{"formula": "film of C49-TiSi2 on Si(111), with Mg segregated at the interface", "xc": "DFT (r2SCAN)", "interfacial energy per unit area (γ_int) [J m⁻²]": 1.29}